Simulation summary

According to r2SCAN with a full core hole, an O atom (neighbours Zn at 1.95 Å (which has 4 O), Zn at 1.98 Å (4 O), In at 2.17 Å (5 O), In at 2.21 Å (6 O)) in non-crystalline In-Zn oxide of metal composition In:Zn = 1:1 (defect-free, melt-quenched sample 7, broadened by 1 eV, energy scale aligned to the experimental peak of ZnO) (remark: not checked against measurements; a learned potential made the glass) has an O K-edge absorption cross section at the 1st of 2 peaks of 0.93 Mb and a cross section at the 2nd of 2 maxima in the O K-edge NEXAFS of 1.02 Mb.